First-principles data

crystal & symmetry & theory & remark & E_f [eV per atom] \\
\hline
Pt₉MnZr₂ & P4/mmm, no. 123 & SevenNet-l3i5 (machine-learned potential) & - & -0.80 \\
Ga₂Zr₃ & P4/mbm, no. 127 & DFT-LDA & - & -0.60 \\
B4N3Sb & Amm2 & RPA@r²SCAN & - & -0.09 \\
Zr₄S₂Se₅Te & P3m1, no. 156 & rev-vdW-DF2 & - & -1.39 \\
Ni₇Co₃ & Amm2, no. 38 & DFT-LDA & doubtful: it includes the strain energy of another functional's geometry & 0.01 \\
Na2Zn2BiAs & P-4m2 & optB88-vdW & - & -0.24 \\
RhCo4 & I4/m & DFT (PBEsol) & - & 0.06 \\
ordered Ga₀.₅Al₀.₅As & Pmc2₁, no. 26 & DFT (PBEsol) & - & -0.38 \\
Mo₂WTiSi₂Ge₆ & Imm2, no. 44 & MACE-MPA-0 (machine-learned potential) & - & -0.20 \\
Sn₂NiCu₄Ag & Pmm2, no. 25 & DFT (PBEsol) & - & -0.02 \\
Ti3Se5 & C2/c & DFT (PBEsol) & - & -1.15 \\
In3GaAsSb3 & R3m & BEEF-vdW & - & -0.13 \\
AuIrMnV & Pmmm, no. 47 & r²SCAN+rVV10 & doubtful & -0.35 \\
WSb₄ & C2/c, no. 15 & r2SCAN meta-GGA & - & 0.31 \\
MgBa₂B₂O₆ & R3̄m, no. 166 & r²SCAN+rVV10 & doubtful: it includes the strain energy of another functional's geometry & -3.11 \\
Ba2ZrPbO6 & P4/mmm & SCAN & - & -2.80 \\